DFT results

We ran HSE06 hybrid DFT on a-Al2O3/a-SiO2 interface with a nearby oxygen vacancy (3.0 Å from interface 2 in a-SiO2, coordinated by 2 Si) (remark: one site in one model; a metastable level; this method missed its lab check) and found that its thermodynamic transition level ε(+1/0) relative to the valence band maximum of amorphous Al2O3 is 2.16 eV, its conduction band minimum of amorphous Al2O3 minus the (+1/0) charge transition level is 3.28 eV, its thermodynamic transition level ε(+1/0) relative to the valence band maximum of amorphous SiO2 is 2.65 eV and its conduction band minimum of amorphous SiO2 minus the (+1/0) charge transition level is 4.82 eV.